First-principles data

* octafluorocyclobutane adsorbed on bare TiN(111), ending in Ti, coverage 1.08 per nm², reacted: split into 6 × F (on Ti) and C4F2 (on Ti), 6 C-F and 1 C-C bonds opened: vdW-DF2 (remark: the same calculation in r2SCAN+rVV10 missed its lab check; other products may be lower) reactive adsorption energy relative to the gas-phase molecule (negative = exothermic) -23.52 eV